{"formula": "Pt2AuSi4", "sg": "R-3m", "xc": "DFT-r2SCAN", "wavelength of the dip in R(λ) [nm]": 400, "reflectance R(λ_dip) [%]": 40}
{"formula": "Y5ScZn6", "sg": "Cmmm", "xc": "DFT-r2SCAN", "wavelength of the dip in R(λ) [nm]": 400, "reflectance R(λ_dip) [%]": 46}
{"formula": "Sc4AsSe3", "sg": "I4/mmm", "xc": "DFT-r2SCAN", "wavelength of the dip in R(λ) [nm]": 580, "reflectance R(λ_dip) [%]": 12}
{"formula": "Cu2AgZn6", "sg": "C2/m", "xc": "DFT-r2SCAN", "wavelength of the dip in R(λ) [nm]": 690, "reflectance R(λ_dip) [%]": 64}
{"formula": "LaAg2Si2", "sg": "I4/mmm", "xc": "DFT-r2SCAN", "wavelength of the dip in R(λ) [nm]": 690, "reflectance R(λ_dip) [%]": 42}
{"formula": "Ca2AgSi", "sg": "Fm-3m", "xc": "DFT-r2SCAN", "wavelength of the dip in R(λ) [nm]": 520, "reflectance R(λ_dip) [%]": 46}
{"formula": "L12 TiIr3", "sg": "Pm-3m", "xc": "DFT-r2SCAN", "wavelength of the dip in R(λ) [nm]": 740, "reflectance R(λ_dip) [%]": 46}
{"formula": "Ti3Ni", "sg": "Pm-3n", "xc": "DFT-r2SCAN", "wavelength of the dip in R(λ) [nm]": 440, "reflectance R(λ_dip) [%]": 47}
{"formula": "BaMgRh", "sg": "P4/nmm", "xc": "DFT-r2SCAN", "wavelength of the dip in R(λ) [nm]": 410, "reflectance R(λ_dip) [%]": 49}
{"formula": "NiV2S4", "sg": "Fd-3m", "xc": "DFT-r2SCAN", "wavelength of the dip in R(λ) [nm]": 520, "reflectance R(λ_dip) [%]": 31}
{"formula": "Sc3Zr3TaN8", "sg": "R-3m", "xc": "DFT-r2SCAN", "wavelength of the dip in R(λ) [nm]": 670, "reflectance R(λ_dip) [%]": 4}
{"formula": "La3AuAl3Ge2", "sg": "P-62m", "xc": "DFT-r2SCAN", "wavelength of the dip in R(λ) [nm]": 620, "reflectance R(λ_dip) [%]": 54}
{"formula": "BaIn", "sg": "Pmma", "xc": "DFT-r2SCAN", "wavelength of the dip in R(λ) [nm]": 720, "reflectance R(λ_dip) [%]": 48}
{"formula": "ScTiZn2", "sg": "P4/mmm", "xc": "DFT-r2SCAN", "wavelength of the dip in R(λ) [nm]": 670, "reflectance R(λ_dip) [%]": 49}
{"formula": "Sc3Ru2Ir", "sg": "P-3m1", "xc": "DFT-r2SCAN", "wavelength of the dip in R(λ) [nm]": 700, "reflectance R(λ_dip) [%]": 36}
{"formula": "Ba2Zn2In", "sg": "Immm", "xc": "DFT-r2SCAN", "wavelength of the dip in R(λ) [nm]": 450, "reflectance R(λ_dip) [%]": 45}
{"formula": "Ti2IrZn", "sg": "P4/mmm", "xc": "DFT-r2SCAN", "wavelength of the dip in R(λ) [nm]": 400, "reflectance R(λ_dip) [%]": 41}
{"formula": "Co2TiIn", "sg": "P4/mmm", "xc": "DFT-r2SCAN", "wavelength of the dip in R(λ) [nm]": 520, "reflectance R(λ_dip) [%]": 46}
{"formula": "Sc2SbN", "sg": "P4/nmm", "xc": "DFT-r2SCAN", "wavelength of the dip in R(λ) [nm]": 650, "reflectance R(λ_dip) [%]": 39}
{"formula": "Sc4RhPd3", "sg": "P4/mmm", "xc": "DFT-r2SCAN", "wavelength of the dip in R(λ) [nm]": 430, "reflectance R(λ_dip) [%]": 22}
{"formula": "Ba2Zn3Sn", "sg": "Fmmm", "xc": "DFT-r2SCAN", "wavelength of the dip in R(λ) [nm]": 510, "reflectance R(λ_dip) [%]": 33}
{"formula": "Hf2ZrAgN", "sg": "P4/mmm", "xc": "DFT-r2SCAN", "wavelength of the dip in R(λ) [nm]": 520, "reflectance R(λ_dip) [%]": 48}
{"formula": "Zn5Ga", "sg": "Cmmm", "xc": "DFT-r2SCAN", "wavelength of the dip in R(λ) [nm]": 500, "reflectance R(λ_dip) [%]": 77}
{"formula": "Ca4PdAl3", "sg": "Pmm2", "xc": "DFT-r2SCAN", "wavelength of the dip in R(λ) [nm]": 520, "reflectance R(λ_dip) [%]": 57}
{"formula": "CaThH4", "sg": "P4/mmm", "xc": "DFT-r2SCAN", "wavelength of the dip in R(λ) [nm]": 400, "reflectance R(λ_dip) [%]": 9}
{"formula": "Sr2ScNi3As4", "sg": "P-4m2", "xc": "DFT-r2SCAN", "wavelength of the dip in R(λ) [nm]": 520, "reflectance R(λ_dip) [%]": 34}
{"formula": "In2SnBi", "sg": "P4/mmm", "xc": "r²SCAN+rVV10", "wavelength of the dip in R(λ) [nm]": 580, "reflectance R(λ_dip) [%]": 76}
{"formula": "BaPd2SnAs", "sg": "P4/nmm", "xc": "DFT-r2SCAN", "wavelength of the dip in R(λ) [nm]": 470, "reflectance R(λ_dip) [%]": 24}
{"formula": "NbNi3Al2", "sg": "P4/mmm", "xc": "DFT-r2SCAN", "wavelength of the dip in R(λ) [nm]": 610, "reflectance R(λ_dip) [%]": 39}
{"formula": "VRhGa", "sg": "P63/mmc", "xc": "DFT-r2SCAN", "wavelength of the dip in R(λ) [nm]": 740, "reflectance R(λ_dip) [%]": 59}
{"formula": "CaRh2P2", "sg": "P-3m1", "xc": "DFT-r2SCAN", "wavelength of the dip in R(λ) [nm]": 720, "reflectance R(λ_dip) [%]": 38}
{"formula": "YScIn2", "sg": "Fm-3m", "xc": "DFT-r2SCAN", "wavelength of the dip in R(λ) [nm]": 520, "reflectance R(λ_dip) [%]": 56}